crystal	symmetry	system	functional	remark	result
beta-Si3N4	P63/m	P on Si's site next to a vacancy of N, in its lowest form at each charge	HSE06	its two charges lie on unlike sites or axes; not checked against measurements	(3-/0) charge transition level above the VBM 4.23 eV; d(E_T − E_V)/dp, 0/-3 level 27 meV/GPa; pressure coefficient of E_C − ε(0/-3) -13 meV/GPa
gas-phase dissociative electron attachment e⁻ + SiH(NMe2) → Si(NMe2) + H⁻	-	-	ωB97M-V//ωB97X-D3(BJ)	not checked against measurements	thermochemical threshold E_th(0 K) 2.50 eV
HfO₂(1̄11) (monoclinic, clean surface)	-	ordered monolayer of the phosphonic acid C12H11O3P (R-PO(OH)2 → RPO3H* + H*, R = biphenyl-4-yl, H* on a surface anion), coverage 2.29 molecules nm⁻², 1 per surface cell	rev-vdW-DF2	not checked against measurements	energy change per molecule on reaction of the gas with the uncoated surface (negative if energy is released) -3.91 eV; monolayer formation energy per unit area from the uncoated surface and the gas (negative if favourable) -8.9 eV/nm²
SiH(NMe2)3 adsorbed on bare Cu(111)	-	coverage 1.14 per nm², intact	rev-vdW-DF2	-	shortest adsorbate–surface H–Cu distance 1.75 angstrom
gaseous MnCp(OH)	-	name: (cyclopentadienyl)(hydroxo)manganese	binary-encounter-Bethe (BEB) theory on Hartree-Fock orbitals with an ωB97M-V threshold	not checked against measurements; its ionization threshold is unsure; Hartree-Fock's electronic state may differ from DFT's	total electron ionization (EI) cross-section maximum 15.5 Å²; electron ionization (EI) cross-section peak energy 80 eV
AlMe2Cl adsorbed on hydroxylated α-Al2O3(0001), with 15.3 bridging OH per nm²	-	adsorbed as the whole molecule, 0.73 per square nanometre	r²SCAN+rVV10	-	total Bader charge summed over the adsorbate atoms, net of nuclear charge 0.05 e; vacuum level shift upon adsorption 1.12 eV
TiAlN₂	I4₁/amd	neutral N-site vacancy, chemically ordered alloy	optB86b-vdW on r²SCAN geometries	not checked against measurements	formation energy relative to N₂ 3.96 eV
InGaZnO₄ in the amorphous state	-	O atom (bonded to 1 Ga and 3 Zn; 3.52 Å from the defect) at interstitial H (charge -1; as H on metal; nearest metals Zn at 1.7 Å, In at 1.9 Å, Zn at 2.4 Å, In at 3.1 Å and Ga at 3.5 Å)	HSE06 on r²SCAN geometries	such values missed their lab check; a learned potential made the glass; usually not the lowest form at this charge	C_Q(¹⁷O) 2.13 MHz